At the mTASK level, the (001) surface of Fe3Pt2Pd (P2/m) (6.5 Å film) shows a net magnetic moment μ of 1.91 μB per atom.